Simulation summary

We ran DFT-PBE on L12 PtPd3 in Pm-3m and found that its density of states within about 0.2 eV of the Fermi level is 1.993 states/eV per atom, its mean Fermi velocity is 2.636 10⁵ m/s, its shear modulus (Hill average) is 51.68 GPa, its Young's modulus (Hill average) is 142.1 GPa, its elastic constant C11 is 231.8 GPa and its elastic constant C12 is 168.3 GPa.